Calculated properties

With r2SCAN with independent particles and r2SCAN's gap, where absorption reaches 1 per μm, we obtain for RhSbTe in P2$_1$3 (gap: own, wavelength: 589, thickness: 500) (remark: by direct transitions alone, 0.26 eV above the indirect gap) a photon energy at which absorption reaches 1 per μm of 0.79 eV.
With DFT-HSE06, we obtain for WTa$_2$Bi$_2$K$_2$O$_{12}$ in R-3 a calculated least direct gap of 3.69 eV.
With DFT-HSE06, we obtain for TlSbS$_2$ (thallium antimony disulfide) in R-3m an energy of formation of -0.29 eV/atom.
With DFT-HSE06, we obtain for HgLiB$_3$O$_6$ in P2$_1$/c an electronic permittivity of 2.71, a lowest optical vibration at Γ of 24 cm⁻¹ and a highest vibration at Γ, with the longitudinal shift of 1591 cm⁻¹.
With DFT-r2SCAN, we obtain for Li$_2$SiF$_6$ (lithium silicofluoride) in P-31m (without spin polarization) a volume of 9.0 Å³/atom.
Calculations on NbTiLuO$_6$ in R3 with DFT-HSE06 yield a net moment of 0.00 μB/atom.
With DFT-HSE06, we obtain for CsAsO$_2$ (caesium metaarsenite) in Pc a calculated least direct gap of 4.64 eV.
With the Bethe-Salpeter equation (on r2SCAN's bands), we obtain for SrSiN2 in P21/c (gap: G0W0) a binding energy of the lowest singlet exciton by the Bethe-Salpeter equation of 0.459 eV, a height of the first bright exciton above the lowest singlet of 357 meV, a separation of the lowest singlet from the first that isn't dark of 0.000 meV and a height of the lowest singlet exciton above the lowest triplet of 109.0 meV.
Calculations on Al$_3$NiMgY in Cmcm with DFT-r2SCAN yield a volume of 18.0 Å³/atom.
Calculations on YLi$_2$S$_2$ in P6$_3$/mmc with r2SCAN+rVV10 yield a plasmonic quality −ε1/ε2 at 633 nm of 0.00 and a reflectance at 633 nm of 25 %.
With r2SCAN+rVV10, we obtain for ScBaCsBr$_6$ in P2$_1$ a density of 4.36 g/cm³, an energy above competing phases of 9 meV/atom and a cohesive energy of 4.00 eV/atom.
Calculations on ThGe in Fm-3m with DFT-r2SCAN yield an energy of formation of -0.92 eV/atom.
With DFT-r2SCAN, we obtain for HgCu$_4$RbP$_2$ in I4/mmm a density of 5.11 g/cm³, an energy above competing phases of 233 meV/atom, a cohesive energy of 2.94 eV/atom and a states at Fermi level of 0.42 per eV per atom.
Calculations on ZrCuNaSe$_3$ in Cmcm with DFT-HSE06 yield a net moment of 0.00 μB/atom.
Calculations on NaLi3Zn2Cl8 in R-3m with DFT-r2SCAN yield an electronic permittivity of 2.90.
With Boltzmann equation in r2SCAN, we obtain for marcasite-type FeP2 in Pnnm a mean lattice thermal conductivity at 300 K by the Boltzmann equation in r2SCAN of 79.32 W/(m K).
With DFT-r2SCAN, we obtain for TaHfB$_4$ in P6/mmm a volume of 9.5 Å³/atom.
Calculations on Hf$_5$SbTe$_4$ in Amm2 with DFT (LDA) yield a net moment of 0.00 μB/atom.
With DFT-r2SCAN, we obtain for Er3CuSiS7 in P63 an energy of formation of -1.75 eV/atom.
Calculations on half-Heusler NbCoSb in F-43m with DFT-r2SCAN yield a density of 8.64 g/cm³, an energy above competing phases of 159 meV/atom, a cohesive energy of 4.76 eV/atom and a states at Fermi level of 1.14 per eV per atom. Experiment gives it a density of 8.844 g/cm³ (half-Heusler, polycrystal, from lattice constant, hot pressed at 900 C, X-ray density).
With DFT-HSE06, we obtain for Mg5SiSb2 in R-3m a calculated least direct gap of 1.62 eV.
With DFT-r2SCAN, we obtain for MoNbCsN$_4$ in P31c a net moment of 0.00 μB/atom.
With DFT-PBEsol, we obtain for InPd$_2$Na in I4/mmm a calculated band gap of 0.00 eV.
With DFT-r2SCAN, we obtain for AlB2P3O12 in C2 (remark: without LO-TO splitting) a top optical phonon of 1237 cm-1.
With r2SCAN+rVV10, for one domain at 0 K, we obtain for TaRbOCl$_4$ in Pmn2$_1$ a size of the longitudinal piezoelectric coefficient d along c of 31.2 pC/N.
Calculations on Hg$_3$PtSrBa$_3$ in R-3m with r2SCAN+rVV10 yield a density of 8.50 g/cm³, an energy above competing phases of 76 meV/atom, a cohesive energy of 2.71 eV/atom and a states at Fermi level of 0.68 per eV per atom.
Calculations on Sb$_2$Se$_2$ICl in Pmn2$_1$ with r2SCAN+rVV10 yield a net moment of 0.00 μB/atom.
With Boltzmann equation in PET-MAD, on a structure that the potential relaxed and DFT didn't, we obtain for PdBeF$_4$ in I-4 (temperature: 300) a mean lattice thermal conductivity at 300 K by the Boltzmann equation in a learned potential of 9.41 W/(m K), a lattice thermal conductivity in its best direction at 300 K by the Boltzmann equation in a learned potential of 12.25 W/(m K), a lattice thermal conductivity in its worst direction at 300 K by the Boltzmann equation in a learned potential of 3.74 W/(m K), a ratio of the best direction's lattice thermal conductivity to the worst's at 300 K by the Boltzmann equation in a learned potential of 3.28, a mean lattice thermal conductivity with one isotope of each element at 300 K by the Boltzmann equation in a learned potential of 9.52 W/(m K) and a mean width of the phonons, as a share of their frequency, at 300 K by the Boltzmann equation in a learned potential of 1.6 %.
With DD-r2SCANH with spin-orbit coupling, we obtain for YbClF in P4/nmm an excess of the least direct gap over the band gap by DD-r2SCANH of 0.00 eV.
Calculations on NaGaCl$_4$ (sodium tetrachlorogallate) in I-4 with r2SCAN+rVV10 yield a lowest optical vibration at Γ of -40 cm⁻¹ and a highest vibration at Γ, with the longitudinal shift of 395 cm⁻¹.
Calculations on VTiH$_4$ in P4/mmm with DFT-r2SCAN yield a volume of 6.9 Å³/atom.
With DFT-HSE06, we obtain for MoMgCa$_2$O$_6$ in P2$_1$/c a bulk modulus in HSE06 of 147 GPa, a shear modulus in HSE06 of 85 GPa and a Young's modulus in HSE06 of 214 GPa.